DFT results

We ran harmonic transition-state theory on rev-vdW-DF2 on the reaction CH3CHCH2* → CH2CHCH2* + H* on Ru(0001) (remark: this method missed its lab check on barriers) and found that its log10 k$_f$(200 °C) in s⁻¹ is 10.1, its log10 k$_f$(300 °C) in s⁻¹ is 10.7, its log10 k$_f$(400 °C) in s⁻¹ is 11.1, its log10 k$_b$ (s⁻¹ per site, unit coverages) at 300 °C is 6.4 and its log10 of the reaction probability per incident gas molecule at 300 °C is 0.0. When the conversion of surface-bound Al(CH$_3$)$_3$Cl and Rh(CO)$_2$ into surface-bound Al(CH$_3$)$_2$Cl and Rh(CH$_3$)(CO)$_2$ on Rh(111) is calculated with harmonic transition-state theory on r²SCAN+rVV10//rev-vdW-DF2 (remark: the same calculation in rev-vdW-DF2 missed its lab check on barriers; a pose with a barely broken bond is lower; the barrier may be too low, as DFT didn't follow the whole path; only an estimate, as no saddle converged; the slab's lower magnetic state isn't used), the lg(k$_f$/s⁻¹) at 200 °C, site-normalised, unit coverages is 10.0, the lg(k$_f$/s⁻¹) at 300 °C, site-normalised, unit coverages is 10.5 and the lg(k$_f$/s⁻¹) at 400 °C, site-normalised, unit coverages is 10.8. When the reaction MoO2Cl2* + Al* → MoO2Cl* + AlCl* on Mo(321) is calculated with harmonic transition-state theory on r²SCAN+rVV10//rev-vdW-DF2 (remark: the same calculation in rev-vdW-DF2 missed its lab check on barriers; the barrier may be too low, as DFT didn't follow the whole path), the lg(k$_f$/s⁻¹) at 200 °C, site-normalised, unit coverages is 6.8, the lg(k$_f$/s⁻¹) at 300 °C, site-normalised, unit coverages is 7.9, the lg(k$_f$/s⁻¹) at 400 °C, site-normalised, unit coverages is 8.8 and the log10 k$_b$ (s⁻¹ per site, unit coverages) at 300 °C is 6.1. When H transfer from adsorbed (CH$_3$)$_3$CN to the Mo/Si-terminated tetragonal MoSi$_2$(110) surface to give CH$_3$C(CH$_2$)(CH$_3$)N* and H* is calculated with harmonic transition-state theory on optB88-vdW//rev-vdW-DF2 (remark: the same calculation in rev-vdW-DF2 missed its lab check on barriers), the log10 k$_f$(200 °C) in s⁻¹ is 0.8, the log10 k$_f$(300 °C) in s⁻¹ is 2.8, the log10 k$_f$(400 °C) in s⁻¹ is 4.2 and the log10 k$_b$ (s⁻¹ per site, unit coverages) at 300 °C is 6.4.